DFT results

Within r²SCAN0, CdHg3S2SeTe (Amm2) (remark: doubtful: it includes the strain energy of another functional's geometry) is found to have an energy of mixing from Cd4S2SeTe and Hg4S2SeTe in the Amm2 structure of 15.22 meV/atom.